- BaZnO2 in P3121, (01-12) surface: r²SCAN energy of adsorption of NH₃ (r²SCAN meta-GGA) -0.74 eV
- ZrVGe in P4/nmm, (001) surface: r²SCAN energy of adsorption of NH₃ (r²SCAN meta-GGA) -1.02 eV
- γ′-V₂O₅ (100): r²SCAN energy of adsorption of NH₃ (r²SCAN meta-GGA) -1.07 eV
- monoclinic Na₂ZnSiO₄ (010) in Pc: r²SCAN energy of adsorption of NH₃ (r²SCAN meta-GGA) -0.85 eV
- hexagonal SrCuSi (101̄3) in P6₃/mmc, slab: large: r²SCAN energy of adsorption of NH₃ (r²SCAN meta-GGA) -0.88 eV
- monoclinic PdRuSbTe₃ (001) in P2₁, slab: large: r²SCAN energy of adsorption of NH₃ (r²SCAN meta-GGA) -1.11 eV
- Pt3Ru2IrO12 in Cmmm, (010) surface, slab: large: r²SCAN energy of adsorption of NH₃ (r²SCAN meta-GGA) -2.08 eV